Simulation summary

Task: estimate the r²SCAN+U result for the neutral V(O) defect in O3-NaCrO2 (R-3m, No. 166).
Answer: net moment change per monovacancy (ΔM_vac) 0.00 μ_B

Q: What does r²SCAN give for Heusler YPd2Pb (Fm-3m, No. 225)?
A: The ΔHf is -0.74 eV per atom.

Task: estimate the r²SCAN result for Ba2Sc3Rh9 (P4/mmm, No. 123) (remark: the magnetic order is undecided).
Answer: largest local moment 0.16 μ_B, volume magnetization μ0M 0.03 T, modulus of the electron spin polarization P(EF) 7 % and energy gain of the FM state over the most stable alternative spin configuration 0.0 meV per magnetic atom

Task: estimate the PET-MAD, on a structure that it relaxed and DFT didn't result for the (012) surface of HfNiP (Pnma, No. 62).
Answer: E_ads(N) (MLIP relaxation and energy) -1.98 eV

Task: estimate the DFT code (r²SCAN) result for GaP with 20% GaAs, doped with 10^19.2 cm⁻³ Hg, grown at 725 °C with anion share 0.47 and 10^−1.5 bar of hydrogen, annealed at 375 °C.
Answer: log10 of the hole concentration in cm⁻³ 18.80, log10(compensating charge concentration [cm^-3]) 13.97 and dopant supersaturation 0.812 eV

Task: estimate the r²SCAN+rVV10 result for PdAs2O6 (P-31m, No. 162).
Answer: density 6.21 g/cm^3, decomposition energy ΔEd (compound minus competing phases) -38 meV atom⁻¹ and cohesion energy 4.23 eV per atom

Q: What does VASP (PBEsol) give for phosphorus-doped ZnTe (10^19.8 cm⁻³) codoped with sulfur (10^17.5 cm⁻³) and grown at T = 1000 °C with anion share 0.2?
A: The log10 of the hole concentration in cm⁻³ is 19.80, the log10(compensating charge concentration [cm^-3]) is 15.43, the decimal logarithm of the solubility in atoms per cubic centimetre is 20.35 and the dopant supersaturation is -0.315 eV.

Q: What does HSE give for TlOCl (Aem2, No. 39)?
A: The calculated direct band gap is 2.11 eV.

Task: estimate the the study of doping limits (r²SCAN, against HSE06's band edges) result for stetindite (CeSiO4).
Answer: p-type pinning energy relative to the VBM 1.21 eV and n-type dopability limit below the conduction-band minimum (CBM) -1.03 eV

Task: estimate the r²SCAN result for Ru2Ir2B (P63/mmc, No. 194).
Answer: calculated energy band gap 0.00 eV

Task: estimate the r²SCAN+rVV10 result for δ-NiIn.
Answer: calculated energy band gap 0.00 eV

Q: What does r²SCAN give for NpCoSb2 (P4/nmm, No. 129)?
A: The volume per atom is 22.9 Å³ per atom.

Q: What does r²SCAN+rVV10 give for the (0001) surface of ReSiN3 (P-3m1)?
A: The electron work function is 3.42 eV.

Task: estimate the band alignment in G0W0 (on r²SCAN's bands) result for the (11-20) surface of Pb2MgTeO6 (R-3).
Answer: ionization energy (G0W0) 7.17 eV and EA (G0W0, most stable surface) 2.51 eV

Task: estimate the r²SCAN result for Ca2MnCoSi2 (P-4m2).
Answer: density 3.57 g/cm^3, decomposition energy ΔEd (compound minus competing phases) 80 meV atom⁻¹, cohesion energy 4.03 eV per atom and total DOS at the Fermi energy 0.33 per eV per atom

Task: estimate the r²SCAN result for BaLa4Cu5O15 (P4/m, No. 83).
Answer: ΔHf -2.12 eV per atom

Q: What does r²SCAN give for Re5Ga4Si6 (P4/n, No. 85)?
A: The calculated energy band gap is 0.00 eV.

Task: estimate the HSE result for PbHfO4 (Cmmm, No. 65).
Answer: calculated direct band gap 2.56 eV

Task: estimate the r²SCAN+rVV10 result for Rb2Zn3O4 (C2/c).
Answer: net magnetic moment μ 0.00 μB/atom

Task: estimate the r²SCAN+U result for rutile FeO2.
Answer: ΔHf -1.27 eV per atom

Q: What does r²SCAN give for half-Heusler LuNiSb?
A: The minimum anti-site pair energy is 6.70 eV.

Q: What does DD-RSH-CAM give for rock-salt CaO (Fm-3m)?
A: The calculated energy band gap is 7.06 eV.
In the lab, it shows a band gap of 7.0 eV (NaCl type, approximate value).

Task: estimate the r²SCAN result for BiZr2F11 (Pba2, No. 32).
Answer: self-trapping energy EST of a hole 1.56 eV and energy of the self-trapped hole level above the valence band maximum 4.27 eV

Q: What does r²SCAN give for the (110) surface of AcCuAlSi2 (I4mm, No. 107)?
A: The E_surf is 0.98 J m⁻².